According to r²SCAN shifted to the HSE06 gap, BiRhTeO6 in P-31c, #163 has a calculated E_onset − Eg of 0.15 eV, an energy at which direct absorption first reaches 10 per micrometre of 3.89 eV, a coefficient of direct absorption for 589 nm light of 0.00 per μm and an ideal solar cell efficiency η (thickness L = 0.5 μm, direct absorption) of 7.5 %.

At the r2SCAN meta-GGA level, TiMo2S4 in C2/m shows a free-carrier plasma frequency of 1.01 eV, a r.m.s. Fermi speed of 1.79 ×10⁵ m/s, a ρ0λ product of 92.8 ×10⁻¹⁶ Ω m², a ħω_p,min of 0.60 eV, a max. plasma freq. of 1.28 eV and a product of bulk resistivity and mean free path (ρ0λ) along the optimal axis of 61.5 ×10⁻¹⁶ Ω m².

According to r2SCAN meta-GGA, SrTiPt2Zn in I-4m2, #119 has an absorptive part ε2 of the interband dielectric function averaged from 800 to 2500 nm of 28.

According to r²SCAN+U, Cr14MoO24 in P-1, #2 has an energy offset ΔE to the next same-spin valence band of 0.36 eV.

According to r2SCAN meta-GGA, Hf2ZnSi2 in C2/m, #12 has a product of resistivity and electron mean free path along the least favourable axis of 45.1 ×10⁻¹⁶ Ω m².

At the r²SCAN+U level, CrNbO4 in Pbcn, #60 shows a Cr local moment of 2.44 μB and a Nb local moment of 0.03 μB.

According to r2SCAN meta-GGA, Sc6TcTl2 in P-62m, #189 has a magnetization of 0.094 T and a spin polarization of the density of states at the Fermi level of -12 %.

According to r2SCAN meta-GGA, MnCoZn in P3m1, #156 has a volume per atom of 12.7 Å³/atom.